Calculated properties

lithium indium selenide (P-4m2) / DFT-PBEsol / formation energy -0.83 eV per atom
ordered Sc0.8In0.2N (I4/m) / PET-OMAD-S (machine-learned potential) / elastic constant C44 143.4 GPa / Poisson's ratio (Hill average) 0.222 / longitudinal speed of sound in a polycrystal 8.425 km/s / transverse speed of sound in a polycrystal 5.038 km/s / elastic Debye temperature 737.1 K
Ba2Mg2SeS3 (Pmm2) / DFT-PBEsol / lowest optical phonon at the zone centre (negative if imaginary) 48.03 cm⁻¹ / mean electronic relative permittivity 5.384 / long-wavelength refractive index (mean over directions) 2.320
Zr2RuSi2 (Immm), -1% uniaxial strain along [001] / DFT-r2SCAN / lattice constant a 3.838 Å / lattice constant b 5.298 Å / lattice constant c 8.173 Å / density 6.788 g/cm³ / mean distance to the nearest neighbour 2.557 Å / shortest distance from Si to its first shell of neighbours 2.399 Å
GaPSe4 (P-42c) / r²SCAN+D3(BJ) / hole mass (harmonic mean over directions) 0.971 m_e
PtSnS2TeSe (C2/m) / rVV10 (remark: doubtful: the gap is so narrow that the bands may be crossed or inverted) / calculated band gap 0.08 eV
Fr2NbSeCl5 (I4mm), +3% uniaxial strain along [001] / DFT-r2SCAN / volume 34.1 Å³ per atom
inverse Heusler CoFe2Si (F-43m) / PBEsol+DMFT / largest lasting moment of a d shell in the paramagnet 2.435 μB / largest instantaneous moment of a d shell 2.671 μB
BiSr2LiO (P4/mmm) / DFT-PBEsol / lowest optical phonon at the zone centre (negative if imaginary) -168.4 cm⁻¹
ordered Mg0.5Cd0.25Zn0.25Te (P-4m2), +3% equibiaxial strain in (110) / DFT-HSE06 / calculated smallest direct gap 2.184 eV
Na2BaSiTe4 (I-42m) / DFT-r2SCAN / density 4.251 g/cm³ / mean distance to the nearest neighbour 2.789 Å / lattice constant a 8.067 Å / lattice constant c 8.664 Å / mean distance from the Te site to its first shell of neighbours 2.523 Å
CuW4 (I4/mmm) / DFT (LDA) (remark: doubtful: it includes the strain energy of another functional's geometry) / formation energy 0.27 eV per atom
TaGaBa2O6 (P4/mmm) / DFT-r2SCAN / density 7.754 g/cm³ / mean distance to the nearest neighbour 2.144 Å / lattice constant a 4.026 Å / lattice constant c 8.210 Å / mean distance from the Ga site to its 6 nearest neighbours 2.055 Å
ordered MgS0.5Te0.5 (P3m1), +0.75% equibiaxial strain in (0001) / CAM-B3LYP / lowest optical phonon at the zone centre (negative if imaginary) 73.69 cm⁻¹
MgZn2F6 (P-31m), at 16 GPa / r²SCAN+D4 / volume 9.8 Å³ per atom
Tl2Li3I5 (C2/m) / MACE-MPA-0 (machine-learned potential) / elastic Debye temperature 108.4 K
Sr2SeH2 (I4/mmm) / DFT-HSE06 / calculated smallest direct gap 3.222 eV
PtNiTi2Ge2 (P-4m2) / MS2 (remark: doubtful: it includes the strain energy of another functional's geometry) / energy of mixing from TiPtGe and TiNiGe in the F-43m structure 22.04 meV/atom
Rb3OI (Pm-3m) / PET-MAD-S 1.6 (machine-learned potential) / longitudinal speed of sound in a polycrystal 3.003 km/s / transverse speed of sound in a polycrystal 1.784 km/s / elastic Debye temperature 180.5 K
Ga2AlZn3Y3La3 (Imm2) / DFT-PBEsol / density of states within about 0.4 eV of the Fermi level 0.790 states/eV per atom
GaAl2BAs4 (R3m) / DFT-HSE06 / calculated smallest direct gap 0.853 eV / hole mass (harmonic mean over directions) 0.197 m_e
Hf2PS2 (R-3m) / optB88-vdW / volume 20.6 Å³ per atom
Pd5GeP (P4/mmm) / SevenNet-0 (machine-learned potential) / elastic constant C44 36.15 GPa / Poisson's ratio (Hill average) 0.399 / longitudinal speed of sound in a polycrystal 4.615 km/s / transverse speed of sound in a polycrystal 1.892 km/s / elastic Debye temperature 256.8 K
CrIr2Zn (Cmmm) / DFT-r2SCAN / calculated band gap 0.00 eV